Calculated properties

formula; space group; system; functional; theoretical E_g (direct) [eV]
orthorhombic CaO2 (calcium peroxide); Immm; at a pressure of 2.5 GPa; HSEsol; 4.492